bare Pt(111) slab, one impact of a neutral 4 eV Xe atom, 45° off normal, 0 K slab, initial line of flight 0.94 and 1.90 Å from two Pt atoms of the top layer, depth z positive into the slab from the outermost host atom by r2SCAN molecular dynamics (remark: one trajectory, not a mean) → projectile depth after 137.1 fs -2.12 Å, projectile depth after 173.1 fs -2.10 Å, projectile depth after 245.1 fs -2.62 Å, projectile depth after 311.1 fs -3.30 Å, projectile depth after 347.1 fs -3.69 Å, projectile depth after 419.1 fs -4.42 Å
the reaction CH3CH2CHC* → CH3CHCHC* + H* on Ru(10-11) by r2SCAN+rVV10//rev-vdW-DF2 (remark: not checked against measurements) → reaction energy relative to isolated adsorbed species, without coadsorbate interactions -0.62 eV
amorphous InGaZnO4, Ga atom (neighbours O at 1.78, 1.81 and 1.90 Å; nearest metal Zn at 2.77 Å; 1.73 Å from the defect) with the most spin in its sphere at an O vacancy (charge +1; the missing O was bonded to 2 Ga and 1 Zn; nearest metals Ga at 1.7 Å, Ga at 1.8 Å, Zn at 2.0 Å, In at 3.7 Å and Zn at 3.8 Å) by LAK on r2SCAN geometries (remark: not checked against measurements; a learned potential made the glass; the isotropic part lacks core polarization; this form is never the stable one in HSE06) → Ga-69 isotropic HFCC 1096 MHz, gallium-69 principal hyperfine value of least magnitude 1039 MHz, intermediate-magnitude principal value of the ⁶⁹Ga hyperfine tensor 1042 MHz, largest-magnitude principal value of the ⁶⁹Ga hyperfine tensor 1207 MHz
the reaction Hf(NH2)I* → Hf(NH)I* + H* on Hf/N-terminated HfN(100) by rev-vdW-DF2 (remark: this method missed its lab check; the program warned about an electronic state; the barrier may be too low, as DFT didn't follow the whole path) → activation energy (E$_a$) relative to the adsorbed reactant state 0.78 eV